{"formula": "Al₆CuTi", "sg": "P4/mmm", "xc": "r²SCAN", "cell parameter a [Å]": 3.901, "c-axis length [Å]": 7.959, "D_calc [g/cm3]": 3.746, "average nearest-neighbor distance [Å]": 2.753}
{"formula": "AsN", "sg": "C2/m", "xc": "rev-vdW-DF2", "cell parameter a [Å]": 6.233, "b lattice parameter [Å]": 3.590, "D_calc [g/cm3]": 3.120, "average nearest-neighbor distance [Å]": 1.800, "β (conventional cell) [deg]": 109.0}